With ωB97M-V/C-PCM//B3LYP-D4, we obtain for the aqueous cleavage of the Ge-H bond of GeH2(SiH3)-H (a cluster model of SiGe) by HF (3 further explicit waters, etchant at 1 mol/L, direct path with no adduct) (remark: this method missed its lab check) a Gibbs energy of the reactant complex relative to the separated reactants (25 °C) of 39.9 kJ/mol, a Gibbs energy of the transition state relative to the separated reactants (Ge-F forms, Ge-H breaks and 4 H transfers, 25 °C) of 155.1 kJ/mol and a Gibbs energy of the product complex relative to the separated reactants (25 °C) of 15.7 kJ/mol.

Calculations on the third transition state in the aqueous cleavage of the Si-Si bond of SiH2(OH)-SiF3 (a cluster model of silicon) by HF (3 further explicit waters, etchant at 1 mol/L, associative path; at this point: Si-O forms and H transfer) with B3LYP-D4/C-PCM yield a Si-Si distance (bond to the leaving group) of 4.259 Å and a magnitude of the imaginary frequency of 1102 cm-1.